Computed values

Q: What does LAK on r²SCAN geometries give for an O vacancy with one H 3.4 Å away (charge 0; as H on metal; the missing O was bonded to 2 In and 2 Ga; the metals nearest to the vacant site are Ga at 1.9 Å, In at 2.0 Å, Zn at 2.2 Å, Ga at 2.9 Å and Zn at 3.7 Å) in amorphous In-Ga-Zn oxide (In:Ga:Zn = 3:2:1) (remark: not checked against measurements; a learned potential made the glass; this form is never the stable one in HSE06)?
A: The rms EPR linewidth ΔB_rms (whole pattern, In, Ga and H hyperfine structure) is 65.7 mT, the rms width of the whole ESR spectrum from In, Ga and H hyperfine coupling with the dominant nucleus omitted is 32.5 mT and the spin PR (fraction of the ~170-atom supercell) is 0.042.

Task: estimate the r²SCAN ΔSCF on r²SCAN+rVV10 geometries result for an O atom (in OH; bonded to H, and to 3 Rh of the surface) of the adsorbed product of the step H2O → OH* + H* (H2O dissociates at a bond to H) on adsorbate-free Rh (111) facet (coverage = 1.01/nm2) (remark: the product may have lower forms).
Answer: O 1s BE (vs. E_F, one-point calibration to experiment) 531.20 eV

Q: What does PBEsol on HSE06 geometries give for a B substitutional on Al complexed with the N self-interstitial in wurtzite AlN [P63mc, hexagonal] (charge 0, spin 1/2, about Cs symmetry, nucleus: Al with 4 N at 1.86 to 1.88 Å, 2.93 Å from the atom with the most spin)?
A: The aluminum-27 nuclear quadrupole coupling eQV_zz/h is 5.20 MHz and the integrated spin magnetization in the atom's Voronoi volume is 0.004 electrons.

Q: What does r²SCAN on HSE06 geometries give for a N substitutional on O complexed with a vacancy on the O sublattice in zircon-type ZrSiO4 (charge +2, spin 1/2, about Cs symmetry, nucleus: O with 1 Si at 1.63 Å and 2 Zr at 2.13 to 2.31 Å, 2.72 Å from the atom with the most spin, mean of 2 alike)?
A: The ¹⁷O C_Q is -2.51 MHz and the integrated spin magnetization in the atom's Voronoi volume is 0.033 electrons.

Task: estimate the r²SCAN result for an In atom (bonded to 5 O; to 6 O without the defect; 2.16 Å from the defect) at an O vacancy (charge 0; the missing O was bonded to 4 In; nearest metals In at 1.5 Å, In at 2.2 Å, In at 2.2 Å, In at 2.5 Å and In at 3.7 Å) in amorphous InGaO_x (In/Ga = 3/1) (remark: not checked against measurements; a learned potential made the glass; with the core hole its sign may differ).
Answer: ΔE_B(In 1s, initial state) with respect to the pristine-film In average 0.60 eV and initial-state In 1s core-level binding energy shift relative to the same atom in the defect-free structure 0.51 eV

Task: estimate the HSE06 on r²SCAN geometries result for InAlP2 (P-4m2) with Sn on 12.5% of the Al sites (1.4×10²¹ cm⁻³) (ordered alloy, periodic array of neutral dopants, at the undoped r2SCAN lattice, no spin-orbit coupling) (remark: not checked against measurements; unreliable, as the coarse k-mesh may polarize the carriers falsely; its carriers are neither clearly free nor bound).
Answer: valence band edge spin splitting (minority minus majority) 0.034 eV and conduction band edge spin splitting (minority minus majority) 0.042 eV

Q: What does harmonic transition-state theory on rev-vdW-DF2 give for the decomposition of surface-bound Al(C2H5)3 to surface-bound Al(C2H5)2 and C2H5 on aluminum-terminated Ni2Al3(10-11) (remark: this method missed its lab check on barriers; no saddle, as the path falls straight to the products; a reactant or product has no intact minimum)?
A: The log10 of the reverse rate constant in s⁻¹ at 300 °C, per site at unit coverages is 6.7.

Q: What does optB88-vdW//rev-vdW-DF2 give for *RuOF4 → *RuOF3 + *F on Ru(0001) predosed with zinc to 15.7 atoms nm⁻² (1.02 nm² of surface per periodic cell) (remark: the same calculation in rev-vdW-DF2 missed its lab check on clean surfaces' barriers; the barrier may be far too high, as the path may not begin at the reactant's lowest pose; it binds differently on the clean surface)?
A: The change in transition-state energy from the clean surface, with both energies relative to the gas is 1.84 eV.